Simulation summary

K$_2$Na$_2$PbO$_4$ in C2/m, no. 12 by LDA (remark: doubtful) => hole effective mass m$_h$* harmonically averaged over directions 1.369 m₀
Pb$_5$STe$_4$ in R3m, no. 160 by PBEsol+U => hole effective mass m$_h$* harmonically averaged over directions 0.782 m₀
Ag$_3$PS$_2$Te$_2$ in C2, no. 5 by r2SCAN => hole effective mass m$_h$* harmonically averaged over directions 0.539 m₀
YLuPBiO$_8$ in I-4m2, no. 119 by r2SCAN (remark: doubtful) => hole effective mass m$_h$* harmonically averaged over directions 6.159 m₀
La$_2$Se$_3$S in Imm2, no. 44 by PBEsol (remark: doubtful) => hole effective mass m$_h$* harmonically averaged over directions 0.522 m₀
Li$_4$H$_2$O$_2$BrCl in Pm, no. 6 by PBEsol+D3(BJ) (remark: doubtful) => hole effective mass m$_h$* harmonically averaged over directions 0.626 m₀
Na$_2$MgSnSe$_4$ in I-4, no. 82 by PBEsol => hole effective mass m$_h$* harmonically averaged over directions 0.549 m₀, C11 51.47 GPa, C12 22.09 GPa, C13 21.70 GPa, C33 16.43 GPa
MgPbSnS$_3$ in P3m1, no. 156 by GLLB-SC => hole effective mass m$_h$* harmonically averaged over directions 0.270 m₀